DFT results

Task: estimate the r2SCAN result for RuScZn5 (P4/mmm).
Answer: mass density 6.758 g cm⁻³, mean nearest-neighbour (NN) spacing 2.607 Å, cell parameter a 4.339 Å, unit-cell parameter c 6.172 Å and average Zn-site bond length (first coordination sphere) 2.848 Å

Q: What does r2SCAN give for CoCu3Nb4Ti4W4 (P-43m)?
A: The mass density is 10.35 g cm⁻³, the mean nearest-neighbour (NN) spacing is 2.711 Å, the cell parameter a is 6.287 Å and the average W-site bond length (8 nearest neighbors) is 2.722 Å.

Q: What does r2SCAN give for ordered Mg0.75Cd0.25S (P-43m)?
A: The mass density is 2.800 g cm⁻³, the mean nearest-neighbour (NN) spacing is 2.461 Å, the cell parameter a is 5.708 Å and the average Mg-site bond length (4 nearest neighbors) is 2.449 Å.

Q: What does r2SCAN give for AuBaMgSi2 (I-4m2)?
A: The mass density is 6.278 g cm⁻³, the mean nearest-neighbour (NN) spacing is 2.734 Å, the cell parameter a is 4.497 Å, the unit-cell parameter c is 10.85 Å and the average Ba-site bond length (16 nearest neighbors) is 3.464 Å.

Q: What does r2SCAN give for Pb3MgHg2Te6 (Cmmm)?
A: The mass density is 7.967 g cm⁻³, the mean nearest-neighbour (NN) spacing is 3.042 Å, the cell parameter a is 6.371 Å, the b is 18.61 Å, the unit-cell parameter c is 6.373 Å and the average Mg-site bond length (6 nearest neighbors) is 3.086 Å.

Q: What does r2SCAN give for HfO8SiZr2 (Pmmn)?
A: The mass density is 6.290 g cm⁻³, the mean nearest-neighbour (NN) spacing is 1.922 Å, the cell parameter a is 6.601 Å, the b is 6.627 Å, the unit-cell parameter c is 6.240 Å and the average Zr-site bond length (6 nearest neighbors) is 2.100 Å.

Q: What does r2SCAN give for Fe4IrTi5 (P4/mmm) (remark: doubtful)?
A: The mass density is 7.980 g cm⁻³, the mean nearest-neighbour (NN) spacing is 2.579 Å, the cell parameter a is 3.000 Å, the unit-cell parameter c is 15.15 Å and the average Ir-site bond length (14 nearest neighbors) is 2.828 Å.

Task: estimate the r2SCAN result for PbSbTi4 (P-6m2).
Answer: mass density 7.758 g cm⁻³, mean nearest-neighbour (NN) spacing 2.768 Å, cell parameter a 4.785 Å, unit-cell parameter c 5.618 Å and average Pb-site bond length (11 nearest neighbors) 2.958 Å

Task: estimate the HSE06 result for Zn3HgSe4 (Fmm2) (Aem2 order).
Answer: mass density 6.021 g cm⁻³, mean nearest-neighbour (NN) spacing 2.493 Å, cell parameter a 8.228 Å, b 8.232 Å and unit-cell parameter c 11.61 Å

Q: What does r2SCAN give for C5Si2TiV2 (P3m1)?
A: The mass density is 3.899 g cm⁻³, the mean nearest-neighbour (NN) spacing is 1.913 Å, the cell parameter a is 3.151 Å, the unit-cell parameter c is 13.18 Å and the average V-site bond length (4 nearest neighbors) is 1.951 Å.

Q: What does r2SCAN give for CsLiHgF6 (P-31m)?
A: The mass density is 4.624 g cm⁻³, the mean nearest-neighbour (NN) spacing is 2.207 Å, the cell parameter a is 5.985 Å and the unit-cell parameter c is 10.52 Å.

Task: estimate the r2SCAN result for Hf2TiPd4P4 (Pm).
Answer: mass density 8.958 g cm⁻³, mean nearest-neighbour (NN) spacing 2.449 Å, cell parameter a 6.364 Å, b 3.746 Å, unit-cell parameter c 7.424 Å and lattice angle β of the conventional cell 91.12 °

Q: What does r2SCAN give for MgPb2S4Zn (Pmm2)?
A: The mass density is 5.981 g cm⁻³, the mean nearest-neighbour (NN) spacing is 2.609 Å, the cell parameter a is 3.792 Å, the b is 5.757 Å, the unit-cell parameter c is 8.043 Å and the average Zn-site bond length (6 nearest neighbors) is 2.646 Å.

Q: What does r2SCAN+rVV10 give for Cl4MgMn (P2/m)?
A: The mass density is 2.762 g cm⁻³, the mean nearest-neighbour (NN) spacing is 2.503 Å, the cell parameter a is 5.801 Å, the b is 3.636 Å, the unit-cell parameter c is 6.302 Å and the lattice angle β of the conventional cell is 90.08 °.

Task: estimate the r2SCAN result for Zn3Sn3Se5Te (C2/m).
Answer: mass density 6.211 g cm⁻³, mean nearest-neighbour (NN) spacing 2.772 Å, cell parameter a 12.97 Å, b 5.726 Å, unit-cell parameter c 8.187 Å and lattice angle β of the conventional cell 109.1 °

Q: What does r2SCAN give for Ga4Ni8ScTi2Zr (I4/mmm)?
A: The mass density is 7.784 g cm⁻³, the mean nearest-neighbour (NN) spacing is 2.540 Å, the cell parameter a is 5.906 Å, the unit-cell parameter c is 11.99 Å and the average Ga-site bond length (first coordination sphere) is 2.680 Å.

Q: What does r2SCAN give for MoCo6Ti5 (Cmmm)?
A: The mass density is 7.139 g cm⁻³, the mean nearest-neighbour (NN) spacing is 2.571 Å, the cell parameter a is 4.229 Å, the b is 12.67 Å, the unit-cell parameter c is 5.980 Å and the average Mo-site bond length (14 nearest neighbors) is 2.764 Å.

Task: estimate the r2SCAN result for Al4Cr3V (P4/mmm).
Answer: mass density 4.612 g cm⁻³, mean nearest-neighbour (NN) spacing 2.631 Å, cell parameter a 3.009 Å, unit-cell parameter c 12.52 Å and average V-site bond length (8 nearest neighbors) 2.704 Å

Q: What does HSE06 give for LaAlF6 (Fm-3m) (+2% uniaxial strain along [110])?
A: The mass density is 3.265 g cm⁻³, the mean nearest-neighbour (NN) spacing is 1.876 Å, the minimum first-shell distance around F is 1.809 Å, the d_max from F to its first coordination shell is 1.813 Å and the mean strain normal to the load axis is -0.814 %.

Task: estimate the r2SCAN result for Pd2AuSn (P4/mmm).
Answer: mass density 12.97 g cm⁻³, mean nearest-neighbour (NN) spacing 2.812 Å, cell parameter a 4.033 Å, unit-cell parameter c 8.321 Å and average Au-site bond length (12 nearest neighbors) 2.925 Å

Task: estimate the r2SCAN result for Y2Cu2Ge (Cmmm).
Answer: mass density 6.390 g cm⁻³, mean nearest-neighbour (NN) spacing 2.679 Å, cell parameter a 4.148 Å, b 13.21 Å, unit-cell parameter c 3.581 Å and average Ge-site bond length (2 nearest neighbors) 2.630 Å

Task: estimate the PBEsol result for LiNOV (Pmmn).
Answer: mass density 4.430 g cm⁻³, mean nearest-neighbour (NN) spacing 1.972 Å, cell parameter a 2.829 Å, b 3.927 Å, unit-cell parameter c 5.931 Å and average V-site bond length (6 nearest neighbors) 1.973 Å

Task: estimate the HSE06 result for Ba2FLiO2 (R-3m).
Answer: mass density 4.274 g cm⁻³, mean nearest-neighbour (NN) spacing 2.221 Å, cell parameter a 4.062 Å, unit-cell parameter c 27.13 Å and average Li-site bond length (2 nearest neighbors) 1.769 Å

Q: What does r2SCAN+rVV10 give for Sn3Bi6Te11Se (Cm)?
A: The mass density is 7.245 g cm⁻³, the mean nearest-neighbour (NN) spacing is 3.062 Å, the cell parameter a is 7.625 Å, the b is 13.21 Å, the unit-cell parameter c is 14.31 Å and the lattice angle β of the conventional cell is 100.2 °.